Calculated properties

Calculations on the F_O–La_Al center in sapphire (Al₂O₃) (charge 0, spin 1/2, about C1 symmetry, nucleus: O with 4 Al at 1.86 to 1.98 Å, 1.9 Å from the atom with the most spin) with PBEsol on HSE06 geometries (remark: this charge is never the stable one) yield an isotropic ¹⁷O hyperfine coupling a of -63.9 MHz, an axial ¹⁷O hyperfine coupling b (A∥ = a + 2b) of -3.93 MHz, a quadrupole coupling eQVzz/h of ¹⁷O of 2.14 MHz and a net spin on the atom (in its Voronoi cell) of 0.036 electrons.

Calculations on the Si_Hf–W_Hf center in baddeleyite-type HfO₂ (charge -1, spin 1/2, about C1 symmetry, nucleus: O with 1 Si at 1.70 Å and 2 Hf at 2.13 Å, 5.72 Å from the atom with the most spin) with DD-PBE0 on HSE06 geometries (remark: may be spin-contaminated) yield an isotropic ¹⁷O hyperfine coupling a of 31.8 MHz, an axial ¹⁷O hyperfine coupling b (A∥ = a + 2b) of 7.74 MHz, a quadrupole coupling eQVzz/h of ¹⁷O of 2.61 MHz and a net spin on the atom (in its Voronoi cell) of -0.046 electrons.

With PBEsol on HSE06 geometries, we obtain for the Ge_Zr–Oᵢ center in baddeleyite (ZrO₂) (charge +1, spin 1/2, about C1 symmetry, nucleus: O with 1 O at 1.32 Å and 2 Zr at 2.21 to 2.84 Å, part of the defect and with the most spin) an isotropic ¹⁷O hyperfine coupling a of -16.5 MHz, an axial ¹⁷O hyperfine coupling b (A∥ = a + 2b) of -68.6 MHz and a net spin on the atom (in its Voronoi cell) of 0.402 electrons.